DFT (PBEsol) run on rhombohedral Al8As3PSb4 (R3m) finished: electron effective mass = 0.11 m_e
DFT (PBEsol) run on Mg2HgZn3O6 (C2) finished: electron effective mass = 0.17 m_e
LAK run on trigonal HgZnSeTe (P3m1) finished: electron effective mass = 0.04 m_e
DFT (PBEsol) run on tetragonal LiBaGaP2 (I-4m2) finished: electron effective mass = 0.29 m_e
DFT (PBE) run on tetragonal aluminum orthophosphate (I-4) finished: electron effective mass = 0.55 m_e
PBE+D3(BJ) run on rhombohedral Zn2PI (R3m), isolated sheet, layer number N = 1 finished: electron effective mass = 0.21 m_e
PBE+D3(BJ) run on rhombohedral indium(II) telluride (R3m) (remark: doubtful: the gap is so narrow that the bands may be inverted) finished: electron effective mass = 0.05 m_e [experiment: InTe (tetragonal, I4/mcm): electron mass = 0.09 m_e]
DFT-LDA run on cubic Ca4SiIBr3 (P-43m) finished: electron effective mass = 0.15 m_e
MS2 run on cubic KLiTaNbO6 (F-43m) (remark: doubtful) finished: electron effective mass = 0.41 m_e
DFT (PBE) run on Na3S2O (P3) finished: electron effective mass = 0.32 m_e
rVV10 run on monoclinic Hf2ZrS2Se4 (Cm), isolated sheet, layer number N = 1 (remark: doubtful) finished: electron effective mass = 0.41 m_e
PW91 run on Cd4Zn4Se3Te5 (Pm) finished: electron effective mass = 0.07 m_e